Computed values

formula  symmetry  method  calculated minimum direct band gap [eV]
Sr₂CuO₂I  No. 166  evGW0@r²SCAN  4.093
Cs₂KIrO₆  No. 225  TASK  0.926